Relaxed structures from a DFT study of interstitial H in amorphous In-Sn oxide (In:Sn = 5:1)

They can include metastable forms and reference structures, such as a clean host or a free molecule. Learned potentials proposed many of the starting structures, and made any amorphous part.

A periodic cell (HIn50O95Sn10, charge -1), relaxed in r2SCAN:
156
Lattice="12.693 0 0 0 12.693 0 0 0 12.693" pbc="T T T"
O 6.449 7.567 0.013
In 11.657 9.747 0.004
O 4.261 9.854 0.032
In 5.843 11.221 0.012
In 11.998 3.431 0.142
Sn 3.638 0.786 0.203
In 3.319 4.645 0.28
O 3.158 6.901 0.284
In 2.282 10.326 0.505
O 5.717 4.741 0.701
O 8.636 5.403 0.858
O 11.402 7.783 0.934
O 3.895 2.612 1.149
O 9.824 9.932 1.103
O 2.229 12.431 1.064
O 5.312 0.246 1.271
In 6.026 2.628 1.328
O 12.537 1.833 1.362
Sn 6.896 6.282 1.523
O 7.07 10.418 1.467
In 12.677 12.493 1.453
O 8.044 2.396 1.689
O 0.336 10.399 1.696
O 8.186 7.872 1.955
In 8.88 11.661 2.005
O 11.349 4.197 2.108
O 0.994 6.964 2.172
In 9.236 3.989 2.295
O 2.994 5.034 2.291
In 3.362 7.044 2.477
O 2.818 9.121 2.461
O 10.8 12.266 2.498
In 10.056 8.564 2.714
O 5.521 7.228 2.848
O 7.408 5.109 3.125
In 0.675 8.865 3.153
In 7.021 9.081 3.219
In 12.643 2.388 3.336
In 3.636 3.403 3.293
In 12.261 5.819 3.291
In 5.553 0.039 3.449
O 5.509 2.244 3.433
O 10.3 6.532 3.385
O 7.579 12.656 3.409
O 0.421 0.16 3.682
O 2.053 2.247 3.662
O 3.713 11.821 3.725
O 8.758 10.188 3.76
O 11.488 9.378 4.049
Sn 3.498 9.801 4.246
In 11.594 11.538 4.296
H 11.194 1.883 4.442
O 8.889 3.493 4.422
O 0.192 4.196 4.411
O 5.494 9.787 4.427
In 2.309 0.42 4.556
In 6.747 3.582 4.605
O 4.738 4.678 4.626
In 8.794 5.972 4.713
O 3.477 7.603 4.75
O 1.563 10.137 4.667
O 0.326 7.271 4.818
O 7.57 7.752 4.887
In 5.595 6.728 5.068
In 8.147 11.821 5.241
O 10.136 12.26 5.583
O 5.86 12.128 5.681
In 9.905 2.173 5.762
O 7.119 5.303 5.841
O 3.611 1.675 5.99
In 11.702 8.491 6.085
In 1.936 6.95 6.227
O 10.009 7.063 6.192
O 2.176 4.859 6.269
O 3.572 10.122 6.319
O 12.287 10.843 6.3
O 8.081 1.069 6.412
In 4.033 3.849 6.45
O 10.871 4.006 6.376
Sn 0.234 4.204 6.414
O 6.009 2.939 6.527
Sn 5.596 10.219 6.498
O 1.766 12.546 6.504
O 7.618 10.322 6.704
Sn 1.547 10.557 6.715
O 5.766 8.169 6.819
In 8.329 8.262 6.908
In 5.559 0.976 7.011
O 0.595 2.39 7.19
O 0.963 8.634 7.175
O 12.589 5.849 7.516
O 10.368 9.418 7.489
In 10.734 11.591 7.514
O 10.487 1.262 7.654
Sn 2.408 1.371 7.708
O 4.886 5.465 7.726
In 10.314 5.554 7.718
In 6.855 4.479 7.87
O 8.233 6.151 8.133
O 3.401 3.028 8.315
O 8.543 3.233 8.346
O 2.748 6.959 8.252
Sn 8.545 1.195 8.42
In 4.728 7.636 8.505
O 5.448 10.492 8.52
O 4.042 0.378 8.551
O 1.926 10.794 8.7
O 6.682 0.542 8.842
In 11.99 1.948 8.919
O 9.072 11.873 8.907
O 8.24 8.771 8.998
In 3.212 5.002 9.133
O 11.149 4.012 9.213
In 7.394 10.689 9.249
O 11.71 12.351 9.318
O 1.334 1.042 9.426
O 10.788 6.789 9.423
In 1.595 8.485 9.421
O 5.91 3.4 9.464
O 1.337 4.133 9.556
In 10.478 8.827 9.565
In 12.496 5.575 9.836
O 12.52 9.604 9.797
In 3.813 11.158 9.757
O 3.658 8.912 10.001
In 5.236 1.551 10.103
In 7.839 6.983 10.066
O 5.742 6.988 10.174
Sn 0.573 11.483 10.226
In 9.426 3.669 10.28
O 9.282 1.453 10.364
O 1.269 6.806 10.602
Sn 1.573 2.63 10.823
O 7.984 5.04 10.805
O 12.33 2.203 11.042
O 4.016 4.878 11.046
In 10.173 12.191 10.973
O 10.135 10.124 11.129
In 6.062 4.448 11.25
O 2.269 11.45 11.224
O 3.378 1.934 11.258
O 7.029 10.286 11.263
O 4.807 12.467 11.329
O 9.167 7.702 11.501
In 4.593 7.975 11.785
O 6.468 2.305 11.931
O 11.972 5.49 12.033
O 12.145 11.829 12.02
O 0.963 9.039 12.212
O 9.94 3.318 12.308
In 8.51 1.784 12.442
O 1.463 3.768 12.484
In 10.191 6.35 12.677
In 0.862 7.018 12.688
In 8.154 9.12 12.675
O 8.907 12.498 12.677

A periodic cell (HIn50O95Sn10, charge -1), relaxed in HSE06:
156
Lattice="12.693 0 0 0 12.693 0 0 0 12.693" pbc="T T T"
In 8.101 9.082 0.007
O 4.233 9.844 0.006
In 11.634 9.755 0.034
In 5.812 11.198 0.011
O 8.961 12.511 0.002
In 11.987 3.43 0.149
O 6.401 7.568 0.053
Sn 3.654 0.803 0.202
In 3.304 4.651 0.27
O 3.137 6.91 0.278
In 2.267 10.345 0.481
O 5.749 4.732 0.706
O 8.646 5.425 0.873
O 11.382 7.786 0.934
O 2.224 12.45 1.011
O 3.923 2.616 1.143
O 9.79 9.907 1.087
O 5.297 0.223 1.269
In 6.046 2.642 1.332
O 12.482 1.834 1.396
Sn 6.894 6.281 1.534
O 7.048 10.409 1.461
In 12.67 12.5 1.46
O 8.059 2.417 1.685
O 0.351 10.418 1.708
O 8.165 7.87 1.973
In 8.881 11.636 2
O 11.326 4.228 2.095
O 0.975 6.973 2.175
In 9.229 4.01 2.309
O 3.037 5.049 2.276
In 3.373 7.058 2.462
O 2.829 9.123 2.47
O 10.806 12.215 2.501
In 10.043 8.566 2.717
O 5.518 7.216 2.862
O 7.406 5.118 3.129
In 0.687 8.873 3.15
In 7.019 9.089 3.229
In 3.642 3.41 3.277
In 12.241 5.828 3.29
In 5.555 0.05 3.443
O 5.521 2.253 3.423
In 12.646 2.38 3.358
O 10.292 6.553 3.417
O 7.57 12.617 3.402
O 0.416 0.172 3.698
O 2.061 2.257 3.658
O 8.759 10.17 3.739
O 3.719 11.843 3.74
O 11.501 9.372 4.037
Sn 3.506 9.815 4.243
In 11.601 11.53 4.302
O 8.882 3.532 4.438
O 0.14 4.192 4.411
O 5.493 9.805 4.421
H 11.173 1.865 4.473
In 2.31 0.436 4.561
In 6.739 3.601 4.61
O 4.728 4.669 4.627
In 8.78 5.981 4.728
O 3.486 7.614 4.749
O 1.577 10.129 4.665
O 0.325 7.265 4.827
O 7.567 7.759 4.903
In 5.597 6.741 5.062
In 8.151 11.838 5.242
O 10.139 12.172 5.602
O 5.875 12.145 5.697
In 9.906 2.228 5.791
O 7.094 5.317 5.84
O 3.601 1.685 5.995
In 11.725 8.497 6.072
O 2.162 4.874 6.212
In 1.961 6.955 6.202
O 10.01 7.072 6.204
O 3.583 10.162 6.302
O 12.308 10.83 6.302
O 8.141 1.081 6.395
In 4.024 3.867 6.442
O 10.871 4.026 6.401
Sn 0.231 4.224 6.41
O 6.003 2.935 6.519
Sn 5.601 10.231 6.496
O 1.77 12.56 6.499
O 7.616 10.312 6.668
Sn 1.561 10.568 6.705
O 5.724 8.187 6.81
In 8.363 8.294 6.885
In 5.523 0.985 7.014
O 0.593 2.425 7.19
O 1.007 8.632 7.152
O 12.584 5.833 7.543
O 10.402 9.409 7.49
In 10.749 11.576 7.52
O 10.503 1.252 7.667
Sn 2.394 1.392 7.702
O 4.9 5.448 7.748
In 10.327 5.571 7.732
In 6.852 4.45 7.875
O 8.246 6.1 8.136
O 2.762 6.918 8.247
O 3.375 3.056 8.274
Sn 8.553 1.17 8.41
O 8.524 3.198 8.359
In 4.732 7.612 8.495
O 5.468 10.538 8.512
O 4.025 0.404 8.556
O 1.917 10.807 8.68
O 6.676 0.585 8.808
In 11.997 1.949 8.923
O 9.054 11.854 8.894
O 8.257 8.749 8.969
O 11.15 4.005 9.227
In 3.255 4.977 9.16
In 7.403 10.645 9.265
O 11.725 12.314 9.323
O 1.327 1.098 9.406
O 10.783 6.779 9.448
In 1.616 8.445 9.371
O 5.869 3.397 9.483
O 1.376 4.16 9.619
In 10.505 8.811 9.551
In 3.793 11.163 9.727
O 12.55 9.55 9.759
In 12.498 5.561 9.852
In 7.857 6.957 10.039
O 3.651 8.908 9.965
In 5.248 1.531 10.109
O 5.772 7.067 10.165
Sn 0.547 11.4 10.233
In 9.421 3.645 10.265
O 9.275 1.422 10.359
O 1.223 6.838 10.611
Sn 1.567 2.622 10.833
O 7.978 5.017 10.791
O 12.334 2.212 11.048
In 10.175 12.175 10.971
O 4.059 4.927 11.071
O 10.191 10.113 11.097
O 2.251 11.423 11.189
O 3.377 1.936 11.26
In 6.083 4.409 11.274
O 7.051 10.304 11.281
O 4.792 12.463 11.33
O 9.12 7.691 11.514
In 4.576 7.965 11.77
O 6.49 2.286 11.946
O 11.97 5.492 12.05
O 12.145 11.809 12.022
O 0.924 9.06 12.242
O 9.941 3.308 12.28
In 8.534 1.777 12.454
O 1.469 3.731 12.508
In 10.188 6.358 12.668
In 0.841 7.045 12.691

A periodic cell (HIn50O95Sn10, charge -1), relaxed in r2SCAN:
156
Lattice="12.693 0 0 0 12.693 0 0 0 12.693" pbc="T T T"
Sn 3.529 0.867 0.08
In 12.003 3.34 0.125
In 0.79 6.73 0.057
In 3.377 4.627 0.265
O 2.998 7 0.331
O 11.633 7.75 0.379
In 2.578 10.306 0.594
O 5.747 4.661 0.744
O 8.705 5.444 0.835
O 9.82 9.781 1.028
O 5.303 0.296 1.159
O 3.864 2.61 1.158
O 0.545 10.061 1.169
O 2.425 12.307 1.167
O 12.582 1.736 1.313
In 6.006 2.519 1.28
O 7.026 10.408 1.403
In 0.126 12.37 1.372
Sn 6.912 6.234 1.524
O 8.033 2.365 1.65
O 8.136 7.864 1.91
In 8.906 11.597 1.93
O 11.394 4.148 2.12
In 9.26 3.952 2.198
O 0.916 6.994 2.216
O 2.985 5.015 2.271
O 10.895 12.063 2.331
In 3.327 7.013 2.512
O 2.873 9.115 2.488
O 5.506 7.195 2.813
In 9.954 8.643 2.812
O 7.451 5.068 3.086
In 0.676 8.979 3.064
In 12.601 2.506 3.22
In 6.934 9.042 3.156
In 3.601 3.342 3.263
O 10.307 6.597 3.294
O 7.587 12.612 3.328
In 5.556 12.684 3.346
O 5.511 2.182 3.403
In 12.246 5.87 3.385
O 0.73 12.202 3.411
O 1.988 2.173 3.602
O 8.677 10.149 3.678
O 3.782 11.726 3.771
O 11.527 9.443 3.945
O 8.972 3.506 4.346
Sn 3.536 9.706 4.321
In 11.601 11.885 4.312
O 0.225 4.224 4.39
In 2.31 0.345 4.459
In 6.794 3.517 4.549
O 4.778 4.613 4.538
O 5.519 9.735 4.467
O 11.522 1.409 4.568
In 8.841 5.924 4.657
O 3.507 7.534 4.782
O 7.577 7.687 4.806
O 1.617 9.89 4.759
O 0.301 7.265 4.907
In 5.603 6.657 5.053
In 8.097 11.816 5.201
O 10.051 11.931 5.632
In 10.001 2.194 5.694
O 5.915 12.103 5.673
O 7.166 5.25 5.779
O 3.606 1.641 5.912
In 11.729 8.613 6.004
O 10.039 7.101 6.137
O 2.198 4.803 6.162
O 8.169 1.12 6.303
O 10.915 4.042 6.331
In 1.882 6.886 6.314
O 12.34 10.859 6.257
In 4.039 3.823 6.362
Sn 0.278 4.143 6.383
O 3.616 10.084 6.401
O 1.791 12.518 6.442
O 6.028 2.925 6.487
Sn 5.646 10.211 6.52
O 7.664 10.263 6.671
Sn 1.569 10.54 6.725
O 5.831 8.149 6.795
In 8.275 8.174 6.834
In 5.505 0.972 6.943
O 0.662 2.386 7.266
O 0.982 8.631 7.287
O 0.007 5.783 7.532
In 10.76 11.544 7.522
O 10.526 1.248 7.619
O 4.916 5.483 7.551
O 10.57 9.402 7.594
Sn 2.43 1.311 7.682
In 10.409 5.599 7.685
In 6.875 4.485 7.804
O 8.295 6.124 8.053
O 3.513 2.933 8.229
Sn 8.57 1.218 8.325
O 2.743 6.821 8.323
O 8.508 3.245 8.393
In 4.679 7.616 8.401
O 4.042 0.302 8.497
O 5.527 10.517 8.532
O 1.873 10.793 8.729
O 6.661 0.749 8.757
O 9.031 11.913 8.84
In 12.023 1.91 8.903
O 8.342 8.72 8.902
O 11.217 3.996 9.14
In 3.565 4.823 9.215
In 7.492 10.584 9.233
O 11.748 12.304 9.297
In 1.614 8.469 9.395
O 1.416 0.959 9.47
O 5.716 3.706 9.48
O 10.88 6.726 9.455
In 10.541 8.754 9.588
O 1.596 4.136 9.673
In 3.837 11.114 9.731
In 12.652 5.488 9.798
O 3.656 8.879 9.934
In 5.259 1.665 10.022
In 7.876 6.963 9.964
O 5.827 7.099 10.006
O 9.315 1.454 10.311
In 9.527 3.648 10.259
O 12.641 9.558 10.328
Sn 0.633 11.548 10.275
O 1.14 6.952 10.717
O 8.116 5.064 10.808
Sn 1.643 2.565 10.921
In 10.166 12.239 10.899
O 12.345 2.253 10.967
O 10.05 10.193 10.977
O 3.66 2.336 11.21
O 4.194 5.357 11.175
O 7.038 10.279 11.23
In 6.191 4.514 11.335
O 2.291 11.181 11.285
O 4.704 12.518 11.262
O 9.152 7.754 11.413
In 4.559 7.757 11.68
O 6.535 2.347 11.835
O 11.927 5.301 11.939
O 12.13 11.872 11.997
H 1.754 1.153 12.166
O 9.937 3.263 12.322
In 8.513 1.746 12.404
O 1.469 3.901 12.496
In 10.19 6.315 12.45
In 11.549 9.755 12.473
O 6.435 7.381 12.615
O 4.41 9.712 12.631
In 5.842 11.273 12.608
O 8.883 12.455 12.622
In 8.046 9.037 12.662

A periodic cell (HIn50O95Sn10, charge -1), relaxed in HSE06:
156
Lattice="12.693 0 0 0 12.693 0 0 0 12.693" pbc="T T T"
In 0.79 6.76 0.04
Sn 3.547 0.869 0.074
In 12.001 3.334 0.127
In 3.368 4.62 0.241
O 2.987 7.008 0.304
O 11.648 7.768 0.325
In 2.567 10.328 0.578
O 5.785 4.658 0.724
O 8.737 5.466 0.85
O 9.813 9.754 1.039
O 3.889 2.612 1.14
O 2.427 12.318 1.143
O 5.304 0.289 1.151
O 0.555 10.07 1.184
O 12.555 1.74 1.335
In 6.026 2.53 1.272
O 7.025 10.405 1.395
In 0.121 12.384 1.383
Sn 6.923 6.234 1.514
O 8.049 2.392 1.647
O 8.124 7.863 1.926
In 8.917 11.577 1.937
O 11.382 4.143 2.131
In 9.26 3.973 2.22
O 3.037 5.035 2.238
O 0.894 6.997 2.215
O 10.908 12.017 2.345
In 3.343 7.033 2.477
O 2.882 9.12 2.481
O 5.503 7.187 2.803
In 9.94 8.638 2.836
O 7.442 5.079 3.081
In 0.68 8.975 3.06
In 12.599 2.502 3.239
In 3.608 3.357 3.235
In 6.93 9.05 3.154
In 5.566 0.01 3.329
O 10.301 6.6 3.33
O 7.585 12.58 3.335
O 5.522 2.199 3.384
In 12.237 5.874 3.398
O 0.715 12.294 3.428
O 1.999 2.205 3.613
O 8.669 10.138 3.668
O 3.797 11.757 3.774
O 11.537 9.402 3.945
Sn 3.538 9.728 4.305
In 11.599 11.923 4.326
O 8.951 3.551 4.374
O 0.186 4.224 4.408
In 2.327 0.374 4.463
In 6.773 3.544 4.548
O 4.753 4.61 4.543
O 5.512 9.739 4.457
O 11.456 1.43 4.552
In 8.818 5.929 4.669
O 1.625 9.91 4.732
O 3.511 7.547 4.766
O 7.555 7.684 4.804
O 0.292 7.247 4.936
In 5.591 6.67 5.014
In 8.1 11.821 5.216
O 10.051 11.854 5.64
In 9.992 2.24 5.722
O 5.929 12.107 5.697
O 7.123 5.271 5.779
O 3.603 1.651 5.923
In 11.734 8.62 6.004
O 2.183 4.828 6.157
O 10.005 7.116 6.161
O 12.358 10.876 6.244
O 8.214 1.113 6.303
In 1.905 6.905 6.294
In 4.024 3.834 6.363
O 10.912 4.059 6.363
Sn 0.273 4.169 6.397
O 3.618 10.116 6.37
O 1.806 12.532 6.435
O 6.02 2.918 6.469
Sn 5.64 10.213 6.516
O 7.648 10.233 6.648
Sn 1.577 10.555 6.709
O 5.8 8.149 6.796
In 8.221 8.145 6.831
In 5.482 0.975 6.947
O 0.654 2.412 7.264
O 1.02 8.646 7.264
In 10.776 11.536 7.528
O 10.535 1.242 7.636
O 4.911 5.451 7.607
O 12.681 5.775 7.567
O 10.654 9.409 7.629
Sn 2.42 1.326 7.681
In 10.408 5.619 7.701
In 6.864 4.453 7.805
O 8.278 6.093 8.06
O 3.476 2.958 8.204
Sn 8.575 1.193 8.324
O 2.751 6.824 8.303
O 8.495 3.213 8.39
In 4.685 7.584 8.411
O 4.034 0.328 8.504
O 5.533 10.536 8.524
O 6.661 0.756 8.732
O 1.875 10.813 8.709
O 9.021 11.89 8.831
In 12.028 1.919 8.907
O 8.357 8.702 8.884
O 11.2 3.994 9.162
In 3.55 4.803 9.226
In 7.493 10.551 9.234
O 11.75 12.288 9.309
O 1.403 0.982 9.448
In 1.624 8.45 9.373
O 5.723 3.652 9.486
O 10.86 6.717 9.483
In 10.566 8.746 9.59
O 1.597 4.134 9.711
In 3.824 11.118 9.71
In 12.64 5.47 9.814
O 3.651 8.878 9.92
In 5.281 1.629 10.036
In 7.883 6.947 9.959
O 5.84 7.147 10.023
In 9.501 3.626 10.244
O 9.301 1.426 10.311
O 12.667 9.54 10.307
Sn 0.623 11.509 10.268
O 1.124 6.946 10.697
O 8.096 5.045 10.795
Sn 1.645 2.542 10.923
In 10.168 12.224 10.895
O 12.353 2.255 10.967
O 10.086 10.179 10.974
O 3.663 2.299 11.199
O 4.211 5.328 11.168
O 7.069 10.298 11.241
In 6.193 4.468 11.326
O 2.285 11.179 11.263
O 4.705 12.497 11.264
O 9.119 7.738 11.428
In 4.564 7.776 11.679
O 6.56 2.318 11.849
O 11.945 5.304 11.971
O 12.141 11.849 12.001
H 1.761 1.124 12.151
O 9.946 3.256 12.289
In 8.542 1.742 12.421
In 10.205 6.326 12.439
O 1.483 3.853 12.504
In 11.539 9.773 12.5
O 6.413 7.409 12.649
O 4.391 9.719 12.626
In 5.834 11.255 12.606
O 8.947 12.468 12.648
In 8.034 9.024 12.676
